Calculated properties

- B₅P₃As₂ [R3m]: DFT (PBEsol) mean electron mass 0.32 m_e
- Mg3Y2Bi4 [P-43m]: DFT (PBEsol) mean electron mass 0.14 m_e
- Hf₃Si₃N₈ [Imm2]: DFT (PBE) mean electron mass 0.47 m_e
- H₂O [P4₂nm]: GLLB-SC mean electron mass 0.50 m_e
- ZnMgFeH₆ [F-43m]: WC mean electron mass 0.86 m_e
- 10H-ZnS [P63mc], -0.8% biaxial strain in the (0001) plane: DFT (PBE) mean electron mass 0.17 m_e; vs expt.: unstrained ZnS (phase not stated): electron mass = 0.28 m_e (300 K)
- TiBr₂, free-standing 2D crystal, keeping the ZrBr₂ lattice: r2SCAN meta-GGA (remark: doubtful: the gap is so narrow that the bands may be inverted) mean electron mass 2.67 m_e
- Cd4SeTe3 [R3m], +1% biaxial strain in the (10-10) plane: DFT (PBEsol) (remark: doubtful: the gap is so narrow that the bands may be inverted) mean electron mass 0.04 m_e
- SnSiC₂ [P3m1]: GLLB-SC mean electron mass 0.34 m_e
- KLiTa₂O₆ [R3]: DFT-LDA mean electron mass 0.90 m_e
- LuTaO₄ [Cmmm]: DFT (PBEsol) (remark: doubtful) mean electron mass 0.87 m_e
- HfZrGeTiO₈ [I-4]: DFT (PBEsol) mean electron mass 2.40 m_e
- GeSi2 [C2/m], +3% uniaxial strain along [100]: DFT-LDA (remark: doubtful: the gap is so narrow that the bands may be inverted) mean electron mass 0.21 m_e
- CsHgAs₃O₆ [R3], under biaxial strain of -1% in the (0001) plane: DFT (PBEsol) mean electron mass 0.94 m_e
- PbGeS2 [Pmc21], -0.5% uniaxial strain along [100]: optB88-vdW mean electron mass 0.61 m_e
- InAgZr₂O₆ [I-42m], keeping the InAgTi₂O₆ lattice: revTPSS mean electron mass 0.33 m_e
- TiO₂ [P3₂21], [1-100] axis strained uniaxially by +1.6%: DFT (PBEsol) mean electron mass 1.15 m_e; vs expt.: unstrained TiO2 (anatase, I41/amd): electron mass = 1 m_e (single crystal)
- Mg₂GeO₄ [P-3m1]: DFT (PBEsol) mean electron mass 0.37 m_e
- Mg3Al2O6 [R3m], +0.8% biaxial strain in the (0001) plane: PBE+D3 mean electron mass 0.35 m_e
- Hf₂TiVO₈ [Cm], [001] axis strained uniaxially by -0.75%: DFT (PBEsol) (remark: doubtful) mean electron mass 2.40 m_e
- B₂NP [Pmm2]: rev-vdW-DF2 mean electron mass 0.67 m_e
- Cs2LiIrC6N6 [Fm-3m], +3.6% biaxial strain in the (001) plane, other dimensions held: mBJ (remark: doubtful) mean electron mass 2.22 m_e
- NaAsF₄ [Cmmm]: DFT (PBE) mean electron mass 1.11 m_e
- BaSnPCl [R3m]: DFT (PBE) (remark: doubtful) mean electron mass 0.31 m_e
- MgHgI₄ [P-4m2]: vdW-DF2 mean electron mass 0.35 m_e
- Ti₃ZrO₈ [Pmm2]: r2SCAN+rVV10 (remark: doubtful) mean electron mass 1.49 m_e
- α-Si₃N₄: GFN1-xTB (tight binding) mean electron mass 0.88 m_e; vs expt.: Si3N4 (amorphous): electron mass = 0.5 m_e (film, approximate value)
- Zn₂Sn₂P₃As [C2], under biaxial strain of +2% in the (010) plane: GLLB-SC mean electron mass 0.07 m_e
- InTaO₄ [Cmmm], keeping the InVO₄ lattice: DFT (PBE) mean electron mass 0.71 m_e
- alpha-NaAlO₂ [R-3m], [1-100] axis strained uniaxially by -1%: revPBE mean electron mass 0.39 m_e
- Mg₄SnGeSi₂N₈ [P1], [001] axis strained uniaxially by -2%: DFT (PBEsol) mean electron mass 0.29 m_e
- GaAl₂P₃ [Cc], under biaxial strain of +3.6% in the (010) plane: GLLB-SC (remark: doubtful) mean electron mass 0.36 m_e